Simulation summary

crystal  space group  system  theory  computed Eg [eV]
ordered Ge0.5Si2.5N4  Pm, monoclinic  +1.6% biaxial strain in the (001) plane, other dimensions held  HSE06@PBE  5.26